Computed values

Ta3W2Mo3 (Immm) | DFT-r2SCAN | cell length a 3.204 Å | length of lattice vector b 4.525 Å | c-axis lattice parameter 18.20 Å | calculated density 15.09 g/cc | nearest-neighbor distance averaged over all atoms 2.735 Å | minimum first-shell coordination distance d_min of W 2.698 Å
Zr3Ir2Cu (Cmmm), -4.5% uniaxial strain along [001], other dimensions held | DFT-r2SCAN | nearest-neighbor distance averaged over all atoms 2.780 Å | minimum first-shell coordination distance d_min of Cu 2.769 Å | longest Cu–neighbour distance in the first coordination sphere 2.792 Å
Ru2PtPdNi4 (Pmm2) | LAK (remark: doubtful: it includes the strain energy of another functional's geometry) | E_f 0.25 eV per atom
In5Ga3Se8 (P3m1) | PET-OMAD-S+D3(BJ) (machine-learned potential) | E_f -0.44 eV per atom